Calculated properties

transition-state theory on RPBE//r2SCAN+rVV10 predicts that the reaction H* + H* → H2(g) (recombinative desorption) at the two atoms of one dimer (Si-H and Si-H) on biaxially strained H-covered Si(001)-(2×1), ε = −3.0% (periodic surface cell, 2.22 nm²) (remark: r2SCAN+rVV10 missed its lab check on barriers) has a log₁₀ of the first-order rate constant for barrier crossing at 400 °C, in s⁻¹ of -5.0, a log₁₀ of the first-order rate constant for barrier crossing at 600 °C, in s⁻¹ of -0.8, a log₁₀ of the first-order rate constant for barrier crossing at 800 °C, in s⁻¹ of 1.9 and a log₁₀ of the first-order rate constant for barrier crossing at 1000 °C, in s⁻¹ of 3.7.
transition-state theory on r2SCAN+rVV10 predicts that the reaction O-SiMe3* + InMe3 → O-InMe2* + SiMe4 (inhibitor's displacement; following O-H* + SiMe3(NMe2) → O-SiMe3* + HNMe2; the grafted Si is bonded to one O of the surface) on α-cristobalite SiO2(101) with single silanols (one OH per surface Si) at 4.9 per nm² (periodic surface cell, 1.63 nm²) (remark: not checked against measurements) has a common logarithm of the rate constant in s⁻¹ for the adsorbed reactant to cross the barrier at 100 °C of -16.5, a common logarithm of the rate constant in s⁻¹ for the adsorbed reactant to cross the barrier at 200 °C of -10.3, a common logarithm of the rate constant in s⁻¹ for the adsorbed reactant to cross the barrier at 300 °C of -6.3 and a common logarithm of the rate constant in s⁻¹ for the adsorbed reactant to cross the barrier at 400 °C of -3.5.
transition-state theory on rev-vdW-DF2//r2SCAN+rVV10 predicts that the reaction Cl* + H* → HCl(g) (recombinative desorption) at the two atoms of one dimer (Ge-Cl and Ge-H) on otherwise H-covered Si0.5Ge0.5(001)-2×1, strained to the lattice of Si (−2.0%) (2.36 nm² cell) (remark: r2SCAN+rVV10 missed its lab check on barriers; one random arrangement of the alloy; the products lie above the transition state) has a log₁₀ of the first-order rate constant for barrier crossing at 400 °C, in s⁻¹ of 2.1, a log₁₀ of the first-order rate constant for barrier crossing at 600 °C, in s⁻¹ of 4.6, a log₁₀ of the first-order rate constant for barrier crossing at 800 °C, in s⁻¹ of 6.2 and a log₁₀ of the first-order rate constant for barrier crossing at 1000 °C, in s⁻¹ of 7.4.